Within PBEsol, monoclinic Ag-Ni compound Ag7Ni (C2/m, monoclinic) is found to have an energy of formation of 0.08 eV per atom.